First-principles data

4H-SiC (space group P63mc), Zr on C's site, 4H polytype, quasi-cubic (k) C site, charge +1, 1 unpaired electron, Zr relaxed off the site, no free-carrier scattering, 1e20 defects/cm³, averaged over directions; HSE06 (partly with r²SCAN force constants) + T-matrix and Boltzmann transport (remark: the same calculation in r2SCAN missed its lab check on dopants that give free carriers; the defect's scattering is probably a little low; leaves out scattering by the defect's spin or reorientation; from a small supercell, whose images affect the defect strongly); κ_L at 200 K: 226 W/mK; κ_L at 400 K: 106 W/mK; κ_L at 600 K: 74.8 W/mK
beta-Si3N4, As at the Si position (AsSi), charge state +1, free-carrier scattering neglected, defect concentration 1 × 10²⁰ cm⁻³, directionally averaged; r²SCAN + T-matrix and Boltzmann transport (remark: this method missed its lab check on dopants that give free carriers; the defect's scattering is probably a little low; this method makes the pure crystal's conductivity far too high); κ_L at 200 K: 171 W/mK; κ_L at 400 K: 87.3 W/mK; κ_L at 600 K: 59.6 W/mK
alpha-Al2O3 (space group R-3c), Ni on Al's site, charge -1, 2 unpaired electrons, no free-carrier scattering, 1e20 defects/cm³, averaged over directions; HSE06 (partly with r²SCAN force constants) + T-matrix and Boltzmann transport (remark: the same calculation in r2SCAN missed its lab check on dopants that give free carriers; the defect's scattering is probably a little low; leaves out scattering by the defect's spin or reorientation); κ_L at 200 K: 57.1 W/mK; κ_L at 400 K: 23.2 W/mK; κ_L at 600 K: 15.2 W/mK
GaN, O interstitial (O_i), 1×10²⁰ defects per cm³ in the +1 charge state, 1 unpaired spin each, without phonon-carrier scattering, isotropic average; PBEsol (partly with r²SCAN force constants) + T-matrix and Boltzmann transport (remark: the same calculation in r2SCAN missed its lab check on dopants that give free carriers; the defect's scattering is probably a little low; leaves out scattering by the defect's spin or reorientation; from a small supercell, whose images affect the defect strongly); κ_L at 200 K: 180 W/mK; κ_L at 400 K: 93.8 W/mK; κ_L at 600 K: 65.8 W/mK
Si, Ar interstitial (Ar_i), defect conc. 1E20/cm³, charge 0; r²SCAN + T-matrix and Boltzmann transport (remark: this method missed its lab check); κ_L at 200 K: 132 W/mK; κ_L at 400 K: 66.4 W/mK; κ_L at 600 K: 46.0 W/mK
GaP, C at the Ga position (CGa), defect charge +1, concentration 1e20 cm⁻³, carrier-phonon scattering not included; HSE06 (partly with r²SCAN force constants) + T-matrix and Boltzmann transport (remark: the same calculation in r2SCAN missed its lab check on dopants that give free carriers; the defect's scattering is probably a little low); κ_L at 200 K: 86.0 W/mK; κ_L at 400 K: 47.5 W/mK; κ_L at 600 K: 33.1 W/mK
cubic BP, vacant P lattice site, defect charge +1, concentration 1e20 cm⁻³, carrier-phonon scattering not included; PBEsol (partly with r²SCAN force constants) + T-matrix and Boltzmann transport (remark: the same calculation in r2SCAN missed its lab check on dopants that give free carriers; from a small supercell, whose images affect the defect strongly; a lower structure may have been missed; this charge state may not be the stable one); κ_L at 200 K: 220 W/mK; κ_L at 400 K: 110 W/mK; κ_L at 600 K: 80.8 W/mK
C (space group Fd-3m), Cu on C's site, neutral, 3 unpaired electrons, 1e20 defects/cm³; r²SCAN + T-matrix and Boltzmann transport (remark: this method missed its lab check; leaves out scattering by the defect's spin or reorientation); κ_L at 200 K: 940 W/mK; κ_L at 400 K: 515 W/mK; κ_L at 600 K: 440 W/mK